Simulation summary

DFT-LDA run on Hf3S5Se, As on the S site (site 1 of 2) in a sheet, 20% As (remark: doubtful) finished: E_vac − EF = 6.4 eV
rSCAN run on NbAl (space group P-6m2, hexagonal), (11-20) surface plane, 10.3 Å film finished: E_vac − EF = 3.9 eV
r2SCAN meta-GGA run on Ru, (0001) slab, about 13 Å thick finished: E_vac − EF = 5.0 eV
GGA-PBEsol run on TiSi (space group Cmmm, orthorhombic), (100) surface plane, 9.0 Å film finished: E_vac − EF = 3.9 eV
GGA-PBE run on nickeline (NiAs) (space group P6_3/mmc, hexagonal), (11-20) surface plane, 9.1 Å film finished: E_vac − EF = 4.9 eV
BLYP run on Nb2SC (space group Imm2, orthorhombic), (010) surface plane, 6.4 Å film finished: E_vac − EF = 4.5 eV
PW91 run on marcasite FeTe2 (space group Pnnm, orthorhombic), (010) surface plane, 9.2 Å film (remark: doubtful) finished: E_vac − EF = 4.6 eV
BLYP run on IrNiCuAl3 (space group P4mm), (110) surface, 8.4 Å film finished: E_vac − EF = 4.2 eV
GGA-PBEsol run on Ta2W2CN3 (space group P3m1), (11-20) surface, 5.8 Å film finished: E_vac − EF = 4.6 eV
GGA-PBE run on CuAl2-type AgIn2, (101) surface plane, 11.1 Å film finished: E_vac − EF = 4.0 eV
DFT-LDA run on VFeBr6 (space group R3), sheet, 2 layers (remark: not the ground state) finished: E_vac − EF = 6.0 eV
GGA-PBE run on MoSi2-type HfPd2, (110) surface plane, 4.8 Å film finished: E_vac − EF = 4.2 eV
PBE+D3(BJ) run on NbS2 (space group R-3m, rhombohedral), nanosheet, 1 layer finished: E_vac − EF = 5.3 eV
PBE+D3(BJ) run on ReSTe (space group R3m, rhombohedral), nanosheet, 2 layers (remark: doubtful) finished: E_vac − EF = 4.6 eV
GGA-PBEsol run on RuCoPtNi (space group P4mm, tetragonal), (110) surface plane, 3.7 Å film finished: E_vac − EF = 5.2 eV
GGA-PBE run on beta-Sn, (110) surface plane, 6.2 Å film finished: E_vac − EF = 4.1 eV [measured: Sn (I41/amd): work function = 4.4 eV (clean surface in vacuum)]